Calculated properties

gas-phase electron-impact dissociative ionization Si(NCO)$_{4}$ + e⁻ → NCO⁺ + Si(NCO)$_{3}$ + 2e⁻
functional: ωB97M-V//ωB97X-D3(BJ)
remark: not checked against measurements
0 K thermochemical threshold energy: 17.04 eV

electron-impact dissociative attachment of SiCl$_{2}$(CO) gas forming SiCl(CO) and Cl⁻
functional: CCSD(T)//ωB97X-D3(BJ)
remark: not checked against measurements
0 K thermochemical threshold energy: 0.36 eV

electron-impact dissociative attachment of GeH$_{3}$F gas forming GeH$_{3}$ and F⁻
functional: ωB97M-V//ωB97X-D3(BJ)
remark: not checked against measurements
0 K thermochemical threshold energy: 1.99 eV

gas-phase electron-impact dissociative ionization CHF$_{2}$CF$_{2}$CH$_{2}$F + e⁻ → CHF$_{2}$⁺ + CH$_{2}$FCF$_{2}$ + 2e⁻, parent molecule: 1,1,2,2,3-pentafluoropropane
functional: r2SCAN-D4//ωB97X-D3(BJ)
0 K thermochemical threshold energy: 12.39 eV

gas-phase dissociative electron attachment e⁻ + ZrF(NMe2)2 → Zr(NMe2)2⁻ + F
functional: B2GP-PLYP-D3(BJ)//ωB97X-D3(BJ)
remark: not checked against measurements; spin-contaminated
0 K thermochemical threshold energy: 6.66 eV

gas-phase dissociative ionization e⁻ + PH(NHMe)2 → P(NHMe)2 + H⁺ + 2 e⁻
functional: CCSD(T)//ωB97X-D3(BJ)
remark: not checked against measurements
0 K thermochemical threshold energy: 16.91 eV

reaction ZrClI(g) + e⁻ → ZrI⁺(g) + Cl(g) + 2e⁻
functional: CCSD(T)//ωB97X-D3(BJ)
remark: not checked against measurements
0 K thermochemical threshold energy: 11.80 eV

the gas-phase dissociative ionization e⁻ + SnF4(CO) → SnF4⁺ + CO + 2 e⁻
functional: r2SCAN-D4//ωB97X-D3(BJ)
remark: not checked against measurements
0 K thermochemical threshold energy: 13.91 eV

gas-phase dissociative ionization e⁻ + Ir(allyl)(CO)2 → Ir(CO)2 + allyl⁺ + 2 e⁻
functional: B2GP-PLYP-D3(BJ)//ωB97X-D3(BJ)
remark: not checked against measurements
0 K thermochemical threshold energy: 11.63 eV

gas-phase dissociative ionization e⁻ + GaH2(NMe3) → GaH(NMe3) + H⁺ + 2 e⁻
functional: r2SCAN-D4//ωB97X-D3(BJ)
remark: not checked against measurements
0 K thermochemical threshold energy: 15.76 eV

gas-phase dissociative ionization e⁻ + SiH2(iBu) → SiH2 + iBu⁺ (rearranged) + 2 e⁻
functional: r2SCAN-D4//ωB97X-D3(BJ)
remark: not checked against measurements
0 K thermochemical threshold energy: 9.25 eV

reaction InFBr$_{2}$(g) + e⁻ → InBr$_{2}$⁺(g) + F(g) + 2e⁻
functional: r2SCAN-D4//ωB97X-D3(BJ)
remark: not checked against measurements
0 K thermochemical threshold energy: 12.33 eV

dissociative electron attachment to gas-phase Si(SiH$_{3}$)F forming SiH$_{3}$⁻ and SiF
functional: ωB97M-V//ωB97X-D3(BJ)
remark: not checked against measurements
0 K thermochemical threshold energy: 1.00 eV

reaction HfF$_{3}$(g) + e⁻ → HfF$_{2}$⁺(g) + F(g) + 2e⁻
functional: ωB97M-V//ωB97X-D3(BJ)
remark: not checked against measurements
0 K thermochemical threshold energy: 14.35 eV

the gas-phase dissociative ionization e⁻ + Sn(allyl)Me3 → SnMe3 + allyl⁺ + 2 e⁻
functional: PBE0-D3(BJ)//ωB97X-D3(BJ)
remark: not checked against measurements
0 K thermochemical threshold energy: 10.41 eV

dissociative attachment of a free electron to an isolated GaO molecule producing Ga and O⁻
functional: r2SCAN-D4//ωB97X-D3(BJ)
remark: not checked against measurements
0 K thermochemical threshold energy: 2.87 eV